* Be2SeS (P-4m2): TASK theoretical excess of the least direct gap over the band gap in TASK 0.29 eV
* Ca₂Cu₂HfS₅ (C2/m, No. 12): TASK theoretical excess of the least direct gap over the band gap in TASK 0.22 eV